Y6Rh5Cu (010) (space group Cmmm, #65), 7.2 Å film by LDA => E_vac − E_F 3.29 eV
Sc2Pt2In (100) (space group P4/mbm, #127), 11.3 Å film by r²SCAN => E_vac − E_F 3.45 eV
In2AlSb3 (100) (space group Pmmn, #59), 12.5 Å film by HSE => E_vac − E_F 4.24 eV
Ag3Zn2F8 (010) (space group C2/m, #12), 9.6 Å film by r²SCAN => E_vac − E_F 6.88 eV
Au8Cu (001) (space group I4/mmm, #139), 5.9 Å film by r²SCAN (remark: doubtful) => E_vac − E_F 5.02 eV
RuNi5 (space group Pmmn), (010) surface, 11.2 Å film by r2SCAN+rVV10 => E_vac − E_F 4.63 eV
OsAl (space group Pm-3m), (110) surface, 12.7 Å film by r²SCAN => E_vac − E_F 4.93 eV
A15 Mo (001), 5.6 Å film by GGA-PBEsol => E_vac − E_F 4.18 eV [experiment: Mo (Im-3m): work function = 4.5 eV (single crystal, (001) face, thermionic emission)]
AgInSe2 (11-20) (space group R-3m, #166), 9.9 Å film by r²SCAN => E_vac − E_F 4.88 eV
Fe3SnGe (10-11) (space group R-3m, #166), 17.0 Å film by MS-B86bl => E_vac − E_F 4.47 eV
CaInN, (100)-oriented slab, about 11 Å thick (on the ordered crystal's own axes), with Ag for the outermost In by r²SCAN => E_vac − E_F 3.37 eV
Sc2ZrAl6 (10-10) (space group P6/mmm, #191), 13.3 Å film by GGA-PBEsol => E_vac − E_F 4.30 eV
Rh2Sn (space group Pnma), (001) surface, 8.0 Å film by SOGGA => E_vac − E_F 4.61 eV
TiMo2 (10-11) (space group P-3m1, #164), 8.9 Å film by HSE03 => E_vac − E_F 3.86 eV
CoPt3, (111) film, about 11 Å thick by HSE => E_vac − E_F 5.27 eV
Hf2Zr3N4 (10-10) (space group P-3m1, #164), 11.1 Å film by LDA => E_vac − E_F 3.25 eV